crystal & space group & method & result \\
\hline
C15 GdIr$_2$ & - & r²SCAN & CIELAB lightness L* 85; CIE a* 0.00; b* (CIELAB color) 1; chroma C* 1 \\
CaFe3Ti4O12 & Im-3 & r2SCAN+U & Bader partial charge averaged over Ca sites 1.62 e; Bader partial charge averaged over Fe sites 1.49 e; Bader partial charge averaged over Ti sites 2.39 e; Bader partial charge averaged over O sites -1.30 e \\
Cs2KYbBr6 & Fm-3m & r2SCAN+rVV10 & conduction-band density-of-states effective mass 13 m0; N$_c$ at 300 K 1.2e+21 cm^-3; separation between the lowest conduction band and the next one of the same spin 4.58 eV; effective mass of a hole (m*$_h$) 2.6 m0; effective hole mass for density of states calculations 6.8 m0; effective density of states in the valence band at 300 K 4.4e+20 cm^-3 \\
GaV2O5 & C2/c & r2SCAN+U & magnetic moment per atom 0.00 Bohr magnetons per atom \\
YH$_2$Br & P-3m1, trigonal & r2SCAN+rVV10 & basal-plane hole effective mass 0.19 m0 \\
ZrRhAu & I4mm, tetragonal & r²SCAN & V/N 17.6 Å^3/atom \\
Y$_2$Pd$_2$Al & C2/c, monoclinic & r²SCAN & unscreened intraband plasma energy 3.07 eV; lowest unscreened intraband plasma energy over electric-field directions 2.45 eV; lowest bulk plasmon energy 12.53 eV; negative of the ratio of the real to the imaginary part of the permittivity at 633 nm 0.66; solar-weighted absorptance of an optically thick sample 37 %; visible transmittance T$_{vis}$ at a film thickness of 10 nm 36 % \\
Ca2Au2Sn & C2/c & r²SCAN & V/N 24.2 Å^3/atom \\